Calculated properties

transition-state theory on r2SCAN+rVV10 predicts that the reaction Ru(cymene)(chd) → Ru(cymene)* + chd* (Ru(cymene)(chd) = (1,3-cyclohexadiene)(p-cymene)ruthenium) at a full inhibitor layer of (dimethylamino)trimethylsilane (bound by SiMe3(NMe2) → SiC5H14N* + ½ H2; 1.9 per nm²), less one molecule per cell, on Ru(0001) (clean surface) (supercell area 1.57 nm², p_gas = 10 Pa) (remark: not checked against measurements; a spectator ligand has slipped on or left its metal; an unconfirmed saddle; with estimated vibrations) has a Arrhenius activation energy of the reaction from the adsorbed state (250 °C) of 1.63 eV, a log10 of the prefactor of the reaction from the adsorbed state in s⁻¹ (250 °C) of 13.1, a log10 of the rate constant of the reaction from the adsorbed state in s⁻¹ (250 °C) of -2.6, a log10 of the reverse rate constant in s⁻¹ (250 °C) of 1.6 and a log10 of the forward rate per site in s⁻¹, ignoring the reverse reaction (250 °C) of -2.6.

transition-state theory on ωB97M-V//r2SCAN+rVV10 predicts that the reaction [C5H7O2]* + Mo(MeCp)(CO)2(NO) → [C5H7O2]Mo(MeCp)(CO)(NO)* + CO (Mo(MeCp)(CO)2(NO) = dicarbonyl(methylcyclopentadienyl)(nitrosyl)molybdenum) at a full inhibitor layer of acetylacetone (enol) (bound by Hacac + NH2* → C5H7O2* + NH3; 3.4 per nm²), less one molecule per cell, on amorphous Si3N4 with 4.3 NH2 and 4.3 NH per 100 Å² of surface (supercell area 1.16 nm², p_gas = 10 Pa) (remark: not checked against measurements; an unconfirmed saddle; its edge-sharing tetrahedra may be unusually reactive; one patch of a glass that a learned potential made; the slab has a lower form; with estimated vibrations) has a Arrhenius activation energy of the reaction from the adsorbed state (250 °C) of 1.96 eV, a log10 of the rate constant of the reaction from the adsorbed state in s⁻¹ (250 °C) of -5.8, a log10 of the reverse rate constant in s⁻¹ (250 °C) of 1.2 and a log10 of the reaction probability per collision (250 °C) of -15.7.

transition-state theory on rev-vdW-DF2//r2SCAN+rVV10 predicts that the reaction Ru(dmbd)(CO)3 → Ru(dmbd)(CO)2* + CO (Ru(dmbd)(CO)3 = tricarbonyl(2,3-dimethylbutadiene)ruthenium) on 2×1-reconstructed Si(100) with both atoms of each dimer terminated by one Cl apiece (supercell area 1.18 nm², p_gas = 10 Pa) (remark: this method missed its lab check on sticking probabilities; the saddle may be that of another motion) has a Arrhenius activation energy of the reaction from the adsorbed state (250 °C) of 1.80 eV, a log10 of the rate constant of the reaction from the adsorbed state in s⁻¹ (250 °C) of -3.3, a log10 of the reverse rate constant in s⁻¹ (250 °C) of 9.6 and a log10 of the reaction probability per collision (250 °C) of -17.6.

transition-state theory on HSE06-D3(BJ)//r2SCAN+rVV10 predicts that the reaction O-H* + HfCp(OMe)3 → O-Hf(C5H5)(OMe)2* + MeOH (HfCp(OMe)3 = (cyclopentadienyl)trimethoxohafnium) on methylated amorphous SiO2 with 2.8 Si-CH3/nm² and 1.4 OH/nm² (model of SiOCH) (supercell area 1.45 nm², p_gas = 10 Pa) (remark: r2SCAN+rVV10 missed its lab check on sticking probabilities; one patch of a glass that a learned potential made; the slab may have a lower form) has a Arrhenius activation energy of the reaction from the adsorbed state (250 °C) of 0.17 eV, a log10 of the rate constant of the reaction from the adsorbed state in s⁻¹ (250 °C) of 11.5, a log10 of the reverse rate constant in s⁻¹ (250 °C) of 8.7 and a log10 of the reaction probability per collision (250 °C) of -0.7.

transition-state theory on rev-vdW-DF2//r2SCAN+rVV10 gives the reaction HfCl4 → HfCl3* + Cl* at a full inhibitor layer of ethanol (bound by EtOH → C2H5O* + ½ H2; 6.7 per nm²) on W(110) (clean surface) (supercell area 1.48 nm², p_gas = 10 Pa) (remark: not checked against measurements; from a constrained structure, not a true saddle; includes a rearrangement of the surface; the inhibitors move aside, over an unknown barrier; the top may be a constrained point on the way into the layer; with estimated vibrations) a Arrhenius activation energy of the reaction from the adsorbed state (250 °C) of 1.34 eV, a log10 of the rate constant of the reaction from the adsorbed state in s⁻¹ (250 °C) of -0.7 and a log10 of the reaction probability per collision (250 °C) of -14.7.

transition-state theory on rev-vdW-DF2//r2SCAN+rVV10 gives the reaction RuCp2 → C10H9Ru* + H* (by C-H scission; RuCp2 = bis(cyclopentadienyl)ruthenium) at a full inhibitor layer of acetic acid (bound by AcOH → C2H3O2* + ½ H2; 6.7 per nm²), less one molecule per cell, on Cu(111) (clean surface) (supercell area 1.48 nm², p_gas = 10 Pa) (remark: not checked against measurements; an unconfirmed saddle; the inhibitors move aside, over an unknown barrier; with estimated vibrations) a Arrhenius activation energy of the reaction from the adsorbed state (250 °C) of 2.57 eV, a log10 of the rate constant of the reaction from the adsorbed state in s⁻¹ (250 °C) of -12.0, a log10 of the reverse rate constant in s⁻¹ (250 °C) of 10.6 and a log10 of the reaction probability per collision (250 °C) of -24.6.

transition-state theory on rev-vdW-DF2//r2SCAN+rVV10 gives the reaction OH* + Hacac → acac* + H2O (Hacac = acetylacetone (enol)) on amorphous HfO2 with 6.7 OH per nm² (1.19 nm² cell, gas at 10 Pa) (remark: this method missed its lab check on sticking probabilities; one patch of a glass that a learned potential made) a Arrhenius activation energy of the reaction from the adsorbed state (250 °C) of 0.38 eV, a log10 of the rate constant of the reaction from the adsorbed state in s⁻¹ (250 °C) of 9.1, a log10 of the reverse rate constant in s⁻¹ (250 °C) of 10.8 and a log10 of the reaction probability per collision (250 °C) of 0.0.

transition-state theory on r2SCAN+rVV10 gives the reaction Mo(C6H6)2 → C12H11Mo* + H* (by C-H scission) on Pt(111) (clean surface) (supercell area 1.07 nm², p_gas = 10 Pa) (remark: this method missed its lab check on sticking probabilities; crowded by its periodic images; its electronic state is in doubt; the adsorbed molecule has a nearly broken bond) a Arrhenius activation energy of the reaction from the adsorbed state (250 °C) of 1.31 eV, a log10 of the prefactor of the reaction from the adsorbed state in s⁻¹ (250 °C) of 13.9 and a log10 of the rate constant of the reaction from the adsorbed state in s⁻¹ (250 °C) of 1.3.

transition-state theory on optB88-vdW//r2SCAN+rVV10 gives the reaction O-H* + MoO2Cl2 → O-MoO2Cl* + HCl at a full inhibitor layer of pivalic acid (bound by tBuCOOH + OH* → C5H9O2* + H2O; 3.6 per nm²) on a-Al2O3 with an OH site density of 7.2 sites/nm² (supercell area 1.11 nm², p_gas = 10 Pa) (remark: not checked against measurements; a higher saddle may lie on the way; from a constrained structure, not a true saddle; one patch of a glass that a learned potential made; the slab has a lower form; the true top may be higher; with estimated vibrations) a Arrhenius activation energy of the reaction from the adsorbed state (400 °C) of 2.72 eV, a log10 of the rate constant of the reaction from the adsorbed state in s⁻¹ (400 °C) of -8.0 and a log10 of the reaction probability per collision (400 °C) of -22.4.

transition-state theory on r2SCAN+rVV10 predicts that the reaction MoO2(acac)2 → C10H13MoO6* + H* (by C-H scission; MoO2(acac)2 = bis(acetylacetonato)dioxomolybdenum) at a full inhibitor layer of bis(dimethylamino)dimethylsilane (bound by SiMe2(NMe2)2 → SiC6H17N2* + ½ H2; 2.0 per nm²) on bare Mo(110) (1.54 nm² cell, gas at 10 Pa) (remark: not checked against measurements; the adsorbed precursor is ionized, so this holds only at about one per cell; the inhibitors move aside, over an unknown barrier; with estimated vibrations) has a Arrhenius activation energy of the reaction from the adsorbed state (250 °C) of 0.81 eV, a log10 of the prefactor of the reaction from the adsorbed state in s⁻¹ (250 °C) of 9.4 and a log10 of the rate constant of the reaction from the adsorbed state in s⁻¹ (250 °C) of 1.6.

transition-state theory on r2SCAN+rVV10 gives the reaction O-H* + Hf(NMe2)4 → O-Hf(NMe2)3* + HNMe2 (Hf(NMe2)4 = tetrakis(dimethylamido)hafnium) at a full inhibitor layer of bis(dimethylamino)dimethylsilane (bound by SiMe2(NMe2)2 + H* → SiC4H12N* + C2H7N; 2.0 per nm²) on amorphous TiO2 with 4.1 OH per nm² (1.46 nm² cell, gas at 10 Pa) (remark: not checked against measurements; from a constrained structure, not a true saddle; one patch of a glass that a learned potential made; the true top may be higher; with estimated vibrations) a Arrhenius activation energy of the reaction from the adsorbed state (250 °C) of 0.69 eV, a log10 of the prefactor of the reaction from the adsorbed state in s⁻¹ (250 °C) of 9.2, a log10 of the rate constant of the reaction from the adsorbed state in s⁻¹ (250 °C) of 2.6, a log10 of the reverse rate constant in s⁻¹ (250 °C) of 1.0 and a log10 of the reaction probability per collision (250 °C) of -9.2.

transition-state theory on HSE06-D3(BJ)//r2SCAN+rVV10 gives the reaction [C4H9O3P]H* + Hf(NMe2)4 → [C4H9O3P]Hf(NMe2)3* + HNMe2 (Hf(NMe2)4 = tetrakis(dimethylamido)hafnium) at a full inhibitor layer of butylphosphonic acid (bound by BuPO3H2 + OH* → PC4H10O3* + H2O; 4.7 per nm²) on amorphous Ta2O5 with 4.7 OH per nm² (1.27 nm² cell, gas at 10 Pa) (remark: not checked against measurements; an unconfirmed saddle; one patch of a glass that a learned potential made; the slab has a lower form; with estimated vibrations) a Arrhenius activation energy of the reaction from the adsorbed state (250 °C) of 1.14 eV, a log10 of the rate constant of the reaction from the adsorbed state in s⁻¹ (250 °C) of -0.1 and a log10 of the reaction probability per collision (250 °C) of -14.4.